Calculations on HfZrGe₂O₈ (I4̄m2, tetragonal) (-0.8% biaxial strain parallel to (100)) with DFT (PBEsol) yield a strain-induced change in total energy of 2.289 meV atom⁻¹ and an average in-plane normal stress (+ tensile, − compressive) of -3.988 GPa.

With PET-MAD-S 1.6 (machine-learned potential), we obtain for ordered Si₀.₅Ge₀.₁₂₅Sn₀.₃₇₅ (Cmm2, orthorhombic) ((001) biaxial strain, ε∥ = +4.5%, ε⊥ = 0) a strain-induced change in total energy of 42.06 meV atom⁻¹ and an average in-plane normal stress (+ tensile, − compressive) of 5.338 GPa.

With rSCAN, we obtain for CeFeGe₃ (I4mm, tetragonal) (+2% [001] uniaxial strain) a strain-induced change in total energy of 2.820 meV atom⁻¹ and a uniaxial stress σ (positive in tension) of 3.007 GPa.

Calculations on YSc₂InN₄ (I4̄m2, tetragonal) ((001) biaxial strain, ε∥ = -2.4%, ε⊥ = 0) with MACE-MPA-0 (machine-learned potential) yield a strain-induced change in total energy of 21.52 meV atom⁻¹ and an average in-plane normal stress (+ tensile, − compressive) of -11.95 GPa.

Calculations on Ga₄N₃As (P3m1, trigonal) (+3% [11̄00] uniaxial strain) with PET-MAD-S 1.6 (machine-learned potential) yield a strain-induced change in total energy of 5.689 meV atom⁻¹ and a uniaxial stress σ (positive in tension) of 4.480 GPa.

Calculations on HgZn₂CdSSe₃ (Cm, monoclinic) ((001) biaxial strain, ε∥ = +1.5%, ε⊥ = 0) with r2SCAN meta-GGA yield a strain-induced change in total energy of 4.480 meV atom⁻¹ and an average in-plane normal stress (+ tensile, − compressive) of 1.859 GPa.

With r2SCAN meta-GGA, we obtain for KB₃S₅ (P1, triclinic) (+2.4% [010] uniaxial strain) a strain-induced change in total energy of 4.672 meV atom⁻¹ and a uniaxial stress σ (positive in tension) of 2.990 GPa.

Calculations on HgMoO4 (C2/c) (+0.8% uniaxial strain along [100]) with PET-OMat-S (machine-learned potential) yield a strain-induced change in total energy of 0.372 meV atom⁻¹ and a uniaxial stress σ (positive in tension) of 1.022 GPa.

Calculations on Mg3HgS4 (Cmmm) (+3.6% shear strain between [100] and [010]) with vdW-DF3-opt1 yield a strain-induced change in total energy of 3.147 meV atom⁻¹ and a shear stress of 1.516 GPa.

With r2SCAN meta-GGA, we obtain for In4GaAs5 (Imm2) (-2% uniaxial strain along [100]) a strain-induced change in total energy of 2.942 meV atom⁻¹ and a uniaxial stress σ (positive in tension) of -1.745 GPa.

With r²SCAN+rVV10, we obtain for titanium triselenide (TiSe₃) (P2₁/m, monoclinic) (applied [010]–[100] shear of +3.6%) a strain-induced change in total energy of 2.328 meV atom⁻¹ and a shear stress of 0.956 GPa.

Calculations on In₃GaTeS₃ (Pm, monoclinic) (+1.5% biaxial strain parallel to (001)) with DFT-LDA yield a strain-induced change in total energy of 2.127 meV atom⁻¹ and an average in-plane normal stress (+ tensile, − compressive) of 1.012 GPa.